Computed values

bcc Li, V_Li (q = 0) defect, 54-atom supercell, elemental reference states / PET-OMAD-S (machine-learned potential) / formation enthalpy 0.44 eV; vs observed: Li (Im-3m): vacancy formation energy 0.48 eV (high end of differing experimental values)